zinc-blende AlAs [F-43m, no. 216], Ge_As, charge +1, 2 unpaired electrons / hybrid DFT (HSE06) (remark: rough, as its electronic state depends on the k-points) / on-site force constant of Ge along the softest direction 4.4 eV/Å² / Ge self-force constant in the principal direction of intermediate stiffness 4.4 eV/Å² / on-site force constant of Ge along the stiffest direction 10.8 eV/Å²